gas-phase dissociative ionization e⁻ + SiMe(NMe2)2 → SiMe(NMe2) + NMe2⁺ (rearranged) + 2 e⁻ by ωB97M-V//ωB97X-D3(BJ) (remark: not checked against measurements) => thermochemical onset at 0 K 7.86 eV
NH2/NH-terminated β-Si3N4(0001) (6.0 NH2 nm⁻², 6.0 NH nm⁻²), reaction N-H* + VO(OiPr)3 → N-VO(OiPr)2* + iPrOH (first ligand exchange), 1.50 nm² slab cell by r2SCAN+rVV10 => difference in zero-point energy between the transition state and the adsorbed state -0.12 eV, ΔZPE of the transition state relative to the separated reactants -0.11 eV, zero-point energy correction to the adsorption energy before reaction 0.00 eV, ΔE_ZPE of the overall reaction, from separated reactants to separated products 0.00 eV
polar orthorhombic (Pca21) Hf0.25Zr0.75O2 with Ga on 12.5% of the cation sites and compensating vacancies on 3.12% of the O sites, stress-free, one quasi-random Zr21Hf7Ga4O62 cell, lowest unconstrained path found for polarization reversal in 32 formula units by HSE06 on r2SCAN+rVV10 geometries (remark: not checked against measurements; the polar phase is strongly distorted) => ferroelectric switching barrier 81.3 meV per formula unit
bare RuAl(110), Ru atom (bonded to 4 C, and to 2 Ru and 2 Al of the surface) of intact adsorbed (benzene)(1,3-cyclohexadiene)ruthenium, coverage 1.00 per nm² by RPBE ΔSCF on r2SCAN+rVV10 geometries (remark: not checked against measurements; partly dissociated, with a bond stretched by over 18%; at best metastable, as a reacted form is lower; less sure for a transition metal in a compound) => core-level Ru 3d5/2 binding-energy shift (relative to Ru bonded to 10 C in gaseous Ru(C6H6)(chd), after adding the adsorbate-free surface's work function) -1.26 eV
an extra Mo atom in densified amorphous SiO2, charge +3, Fermi level at mid-gap, mean over cells' lowest sites by HSE06 on r2SCAN geometries (remark: not checked against measurements; the glass is a bond-switching model) => solution energy relative to a free Mo atom 0.50 eV
monoclinic zirconium dioxide (space group P2_1/c), Nb_Zr-Sc_Zr, charge -1, spin 1/2, about C1 symmetry, nucleus: O with 1 Nb at 2.13 Å and 3 Zr at 2.16 to 2.28 Å, 2.13 Å from the atom with the most spin by PBEsol on HSE06 geometries => ¹⁷O isotropic hyperfine coupling constant 1.94 MHz, anisotropic ¹⁷O hyperfine coupling constant b (A∥ = a + 2b) -2.13 MHz, net spin within the atom's Voronoi cell 0.023 electrons
GaMe3 adsorbed on bare Si(111), with adatoms and rest atoms (2×2), adsorbed as the whole molecule, 0.65 per square nanometre by rev-vdW-DF2//r2SCAN+rVV10 (remark: the same calculation in r2SCAN+rVV10 missed its lab check; at best metastable, as a reacted form is lower in r2SCAN+rVV10) => binding energy to the surface (negative if bound) -0.93 eV
galena (lead(II) sulfide) (space group Fm-3m), point defect As_i by r2SCAN+rVV10 with HSE06 band edges (remark: a lower state may be missing; a further charge may be stable; this method missed its lab check) => lowest thermodynamically stable charge state -1 e
surface reaction CH2CH2NH2_ads → CHCH2NH2_ads + H_ads on CoSi2(110), Co/Si termination by r2SCAN+rVV10//rev-vdW-DF2 (remark: not checked against measurements) => reaction energy at infinite separation of the adsorbed species 0.05 eV
gas-phase ligand-exchange reaction Ta(C2H5)F4 + Zn(C2H5)2 → Ta(C2H5)2F3 + Zn(C2H5)F by collision-limit rate theory on ωB97M-V//ωB97X-D3(BJ) (remark: not checked against measurements; no saddle was found, and the real rate may be far lower; one step's saddle wasn't found in DFT) => log10 of an upper limit on the rate constant (cm³ molecule⁻¹ s⁻¹) at 100 °C in the high-pressure limit -18.4, log10 of an upper limit on the rate constant (cm³ molecule⁻¹ s⁻¹) at 200 °C in the high-pressure limit -16.5, log10 of an upper limit on the rate constant (cm³ molecule⁻¹ s⁻¹) at 300 °C in the high-pressure limit -15.3, log10 of an upper limit on the rate constant (cm³ molecule⁻¹ s⁻¹) at 400 °C in the high-pressure limit -14.4
amorphous indium-gallium oxide (1:1 In:Ga), O atom (neighbours Ga at 1.81 Å (which has 4 O), Ga at 1.92 Å (5 O), In at 2.22 Å (5 O); 3.31 Å from the defect) at an O vacancy holding one H (charge -1; as H on metal; the missing O was bonded to 3 In and 1 Ga; nearest metals Ga at 1.5 Å, In at 2.4 Å, In at 2.4 Å, In at 2.5 Å and Ga at 3.6 Å) by LAK on r2SCAN geometries (remark: such values missed their lab check; a learned potential made the glass; it may ionize in a larger cell; metals trap two of the electrons, and in HSE06 such forms are almost never as stable as charge +1; the sign means little, as η is near 1) => C_Q (e²qQ/h) of ¹⁷O -5.17 MHz, η (EFG) 0.98
zinc-blende silicon carbide, point defect Pt_Si, 3C polytype, charge +1, spin 1/2, about C1 symmetry, nucleus: Si with 4 C at 1.86 to 1.88 Å, 3.12 Å from the atom with the most spin by DD-PBE0 on HSE06 geometries => net spin within the atom's Voronoi cell 0.017 electrons
product complex (PC) for the ligand exchange NiHCl(g) + AlH3(g) → NiH2(g) + AlH2Cl(g), triplet multiplicity by PBE0-D3(BJ)//ωB97X-D3(BJ) (remark: not checked against measurements) => H − H(separated reactants) at 298 K -175.8 kJ mol⁻¹
iridium monosilicide (space group Pnma), vacancy-mediated migration of ruthenium, Ir sublattice, paired with V_Ir, lattice parameters b < a < c by RPBE on r2SCAN geometries (remark: the same calculation in r2SCAN missed its lab check; an upper bound) => activation energy for diffusion with a frozen-in vacancy concentration 2.56 eV
interstitial H near the interface of Al2O3 on cation-terminated In0.5Ga0.5As(001), 0.6 Å into the amorphous Al2O3 from interface 1, the upper cation-terminated (001) face of In0.5Ga0.5As against Al2O3, bonded to 1 O at charge +1, bonded to 1 O at charge -1 by TASK (remark: one site in one model; one charge is only metastable; includes a wider rearrangement of the stack; the H stays a proton, with its electrons on the stack's own atoms; not converged with the cell's size; the same calculation in HSE06 missed its lab check) => defect transition level (0/-1) above E_V of In0.5Ga0.5As 0.84 eV
amorphous In-Ga-Zn oxide (In:Ga:Zn = 2:1:2), O atom (bonded to 4 Zn; 3.47 Å from the defect) at an O vacancy holding one H (charge -1; as H on metal; the missing O was bonded to 1 Ga and 3 Zn; nearest metals Zn at 1.7 Å, Ga at 2.1 Å, Zn at 2.5 Å, Zn at 2.8 Å and In at 2.8 Å) by r2SCAN (remark: such values missed their lab check; a learned potential made the glass; it may ionize in a larger cell; metals trap two of the electrons, and in HSE06 such forms are almost never as stable as charge +1) => C_Q (e²qQ/h) of ¹⁷O 2.23 MHz, η (EFG) 0.68
wurtzite ZnO co-doped with Na (16.7% of cation sites) and B (16.7% of cation sites), zero stress, single Zn32Na8B8O48 SQS, monodomain state by r2SCAN+rVV10 (remark: not checked against measurements) => elastic stiffness coefficient c11 (Voigt notation) 139 GPa, elastic stiffness coefficient c12 (Voigt notation) 78 GPa, elastic stiffness coefficient c13 (Voigt notation) 66 GPa, elastic stiffness coefficient c33 (Voigt notation) 134 GPa, elastic stiffness coefficient c44 (Voigt notation) 31 GPa
amorphous In2O3, O atom (bonded to 4 In; 3.97 Å from the defect) at an O vacancy holding one H (charge +1; as H on metal; the missing O was bonded to 4 In; nearest metals In at 1.9 Å, In at 2.2 Å, In at 2.2 Å, In at 2.7 Å and In at 3.4 Å) by r2SCAN (remark: not checked against measurements; a learned potential made the glass; without the cell's charged background, about 0.2 eV higher per unit of positive charge; with the core hole its sign may differ) => initial-state O 1s core-level binding energy shift relative to the O average in the defect-free film 0.28 eV, O 1s binding energy shift in the initial-state approximation, relative to the same atom without the defect 0.10 eV
wurtzite aluminum nitride, Ca_Al-Mg_Al, charge -1, spin 1/2, about Cs symmetry, nucleus: Al with 4 N at 1.89 Å, 4.15 Å from the atom with the most spin, mean of 2 alike by HSE06 (remark: the isotropic part lacks core polarization) => a_iso(²⁷Al) 0.51 MHz, ²⁷Al dipolar hyperfine coupling b (A_∥ = a_iso + 2b) 0.25 MHz
one Mn atom on a substrate-free 1T-SnS2 single layer with an isolated S vacancy in the upper atomic plane of S by rev-vdW-DF2 on r2SCAN+rVV10 geometries (remark: the same calculation in r2SCAN+rVV10 missed its lab check; a lower state that displaces an atom of the sheet isn't counted) => energy relative to an adatom on the pristine sheet at its deepest site -1.19 eV
Cr adatom on Ru(10-10) by transition-state theory on r2SCAN+rVV10 with PBEsol's prefactor (remark: this method missed its lab check on barriers; the slab's magnetism may be an artefact; only a scale, as the barrier is under 3 kT) => adatom hop rate per path along the easy diffusion direction at 400 °C 2.9e+11 s⁻¹
amorphous indium-zinc oxide (1:5 In:Zn), O atom (bonded to 4 Zn at 1.89 to 2.18 Å), quenched sample no. 4, free of defects by r2SCAN with semicore states (remark: such values missed their lab check; a learned potential made the glass) => C_Q (e²qQ/h) of ¹⁷O -2.14 MHz
diamond-cubic germanium, B_Ge-Li_i, at the measured lattice, charge 0, C3v symmetry, atom: the defect's Li, with 1 B and 9 Ge as neighbours by r2SCAN (remark: may depend on the cell's size and k-points) => largest eigenvalue of the on-site force-constant matrix (all other atoms held fixed) 3.57 eV/Å², on-site IFC (intermediate axis, other atoms fixed) 3.51 eV/Å², on-site force constant along the softest direction (all other atoms fixed) 3.14 eV/Å²
CuAl2 (space group I4/mcm), Ru-N pair (Ru on Cu's site and interstitial N), θ phase structure, 96-site supercell, 5.71 Å apart, sharing no host neighbours, N beside 4 Al by r2SCAN => excess relaxation volume of the pair over the two separated defects combined 0.3 Å³, greatest distance moved by a host atom 0.18 angstrom, Bader charge on Ru -3.91 e, minimum Ru-Cu distance 2.50 angstrom, distance of the ruthenium atom from its nominal lattice position 0.03 angstrom, Bader charge on N -2.42 e